First-principles data

Crystal, Space group, Case, Functional, Result
Sc2CuAl3, R-3m, (20-25) surface, DFT (r2SCAN), surface energy σ 1.63 J/m2
KNb₁₃O₃₃, P1, -, DFT (r2SCAN), E_f -2.88 eV atom⁻¹
MgIn₁₄TcO₂₄, P1, -, hybrid DFT (HSE06), calculated VBM–CBM gap 2.18 eV
Ba₄Cu₅Ag, Amm2, -, DFT (PBEsol), modulus of elasticity in shear 14 GPa; Young's modulus 35 GPa
Ca₅Ag₁₂CdTe₁₂, C2/m, -, HSEsol, V/N 26.4 Å3/atom
Ba₂B₂O₅, P2₁/c, -, DFT (r2SCAN), V/N 15.9 Å3/atom
Ce₃Ni₃Sb₄, I4̄3d, -, r2SCAN+rVV10, calculated VBM–CBM gap 0.50 eV
Y₇AlGeSi₇O₂₈, P1, -, PBE0, crystal density 4.09 g/cm³; E_hull (compound itself excluded from the hull) 49 meV/atom
Li₂BaSiS₄, I4̄2m, -, an estimate of Ce³⁺'s light (r2SCAN+U ΔSCF and a learned potential's force constants), estimated Stokes shift for trivalent cerium 0.10 eV; estimated FWHM of each of the two Ce³⁺ emission bands at 300 K 122 meV
BaSrScO3Cl, P-421m, La on Sr's site, "the study of a defect (r2SCAN, against HSE06's band edges, with one trapped carrier's self-interaction removed)", "E_form (mid-gap Fermi level, growth conditions favoring the defect) -1.18 eV"
Sc₂Hf₂O₇, C222₁, -, "HSE06, of the electrons alone, at long wavelengths", optical birefringence 0.053; refraction index 2.036
RuPt, R-3m, "(0001) surface, sites: 2", the study of adsorption in the RPA (on RPBE's orbitals and structures), ΔE_RPA (top − best non-top site) for H adsorption -0.02 eV; RPA site-preference energy of CO (top minus best other site) -0.19 eV
Ti₂Ir₃Al, P3̄m1, -, DFT (r2SCAN), E_f -0.93 eV atom⁻¹
Li2PbTeO6, R3, -, r2SCAN+rVV10, V/N 10.8 Å3/atom
IrTa7Nb7ReO40, P1, -, r2SCANh, E_f -2.70 eV atom⁻¹
Sr₁₆Zr₇SbO₃₂, P1̄, -, r2SCAN0, E_f -3.28 eV atom⁻¹
ScNiSi, Pnma, -, DFT (r2SCAN), magnetic moment 0.00 μ_B/atom
AlTi₂Se₄, Fd3̄m, -, r2SCAN+rVV10, E_f -1.20 eV atom⁻¹
YNiGe₂, Cmcm, -, DFT (r2SCAN), magnetic moment 0.00 μ_B/atom
Pd₄Be₃P, I4/mmm, -, DFT (r2SCAN), magnetic moment 0.00 μ_B/atom
(100) NaLiMgSiTe₄ surface, I4̄, -, r2SCAN+rVV10, surface energy σ 0.43 J/m2
(110) Co₂WAl surface, Fm3̄m, -, DFT (r2SCAN), surface energy σ 2.61 J/m2
(001) YGeTe surface, P4/nmm, -, optB86b-vdW, E_vac − EF 5.50 eV
Lu₄Te₅, P1̄, -, DFT (r2SCAN), crystal density 8.23 g/cm³; E_hull (compound itself excluded from the hull) -2 meV/atom; E_coh per atom 4.65 eV atom⁻¹; Fermi-level density of states 0.35 per eV per atom
RbSr2CmSn12O16, P3, -, DFT (r2SCAN), crystal density 6.01 g/cm³; E_hull (compound itself excluded from the hull) 70 meV/atom; E_coh per atom 4.68 eV atom⁻¹
Ba3Nb2O7(O2), Cm, -, DFT (r2SCAN), V/N 16.1 Å3/atom
KHgF₃, R3c, -, DFT (r2SCAN), modulus of elasticity in shear 9 GPa; Young's modulus 25 GPa
Ba₂PbTiO₆, Fm3̄m, "neutral oxygen vacancy, O-rich", DFT (r2SCAN), formation enthalpy 2.10 eV
Li₅GaAs₂S, I4̄m2, neutral sulfur vacancy, r2SCAN+rVV10, vacancy-induced change in total magnetic moment 0.00 Bohr magnetons
Ca₅B₃N₆, Im3̄m, -, r2SCAN+rVV10, surface energy of the most stable facet and termination 0.71 J/m2
Zn₅Sn₂Si₃N₁₀, I4̄, -, r2SCAN+rVV10, K0 190 GPa
Cu₂CdSiS₄, Pmn2₁, -, DFT (r2SCAN), modulus of elasticity in shear 31 GPa; Young's modulus 82 GPa